formula; symmetry; method; ⟨dNN⟩ (In site, 9-fold coordination) [Å]
Ni3InSn3; #8; GGA-PBEsol; 2.880